DFT results

PBEsol0 predicts that antiperovskite Mg3NAs has a calculated lowest direct bandgap of 3.000 eV.

LDA predicts that K2TiTeO6 in Fm-3m, no. 225 has a calculated lowest direct bandgap of 1.485 eV.